Formula  Space group  System  expt.  Functional  Remark  Computed smallest direct gap [eV]
SnTiS4  P-3m1, No. 164  biaxial ε∥ = +2.25%, (0001) plane  -  rev-vdW-DF2  -  0.389
GeSi3  Cmcm, No. 63  biaxial ε∥ = -0.75%, (001) plane  -  HSE  -  1.158
In3Hg2Ag3Te8  P-4, No. 81  -  -  HSE  -  0.669
AlBN2  R3m, No. 160  -  -  evGW0@r²SCAN  -  5.504
InKSi  P-6m2, No. 187  -  -  GGA-PBEsol  doubtful: the gap is so narrow that the bands may be crossed or inverted  0.511
MgSr2TeO6  C2/m, No. 12  -  -  rSCAN  -  3.586
4H-SiC  -  at 7.5 GPa  SiC (cubic, F-43m) at ambient pressure: smallest direct gap = 6.0 eV (300 K)  r²SCAN0  -  5.437
Sn3Ca2O8  C2/m, No. 12  +2% strain applied along the [010] axis  -  DD-r²SCANH  -  5.907